trigonal Pt3S2Se2Te2 (P3m1, no. 156), ε_[11-20] = +3%, uniaxial by LDA -> electronic DOS in a window of about ±0.2 eV centered on the Fermi energy 0.312 states/eV per atom